{"formula": "BiO3Ru", "sg": "Cc", "xc": "DFT (r2SCAN)", "largest site-resolved magnetic moment [Bohr magnetons]": 0.59, "magnetisation μ0M [T]": 0.19, "absolute DOS spin polarization at EF [%]": 100, "E(lowest non-FM order) − E(FM) [meV per magnetic atom]": 5}
{"formula": "CNiV", "sg": "P-1", "xc": "DFT (r2SCAN)", "remark": "the magnetic order is undecided", "largest site-resolved magnetic moment [Bohr magnetons]": 0.84, "magnetisation μ0M [T]": 0.26, "absolute DOS spin polarization at EF [%]": 38, "E(lowest non-FM order) − E(FM) [meV per magnetic atom]": 0.0}